Computed values

formula, space group, system, method, remark, log10 of the vacancy-to-host-atom ratio at which half of the carbon is trapped at 100 °C, log10 of the vacancy-to-host-atom ratio at which half of the carbon is trapped at 400 °C, log10 of the vacancy-to-host-atom ratio at which half of the carbon is trapped at 800 °C
cubic nickel monoaluminide, "Pm-3m, no. 221", C at a vacancy trap on the Al sublattice, DFT (r2SCAN), "not checked against measurements; the lone vacancy reconstructs, with one Ni atom moved from its own site to a site of Al", -17.9, -9.9, -6.3
hexagonal ruthenium, "P63/mmc, no. 194", C–vacancy complex, RPBE on rescaled r2SCAN geometries, not checked against measurements, -12.3, -7.3, -4.9
tetragonal copper dialuminide, "I4/mcm, no. 140", C at a vacancy trap on the Cu sublattice, DFT (r2SCAN), not checked against measurements, -6.9, -4.5, -3.3
cubic cobalt aluminide, "Pm-3m, no. 221", C at a vacancy trap on the Co sublattice, PBEsol on rescaled r2SCAN geometries, "not checked against measurements; run without spin, though r2SCAN would give the crystal moments", -5.8, -3.6, -2.7